Q: What does WC give for Cu₉Au₂Al (space group P-3m1) (remark: doubtful: it includes the strain energy of another functional's geometry)?
A: The energy of mixing from AuCu3 and AlCu3 in the Pm-3m structure is 16.10 meV/atom.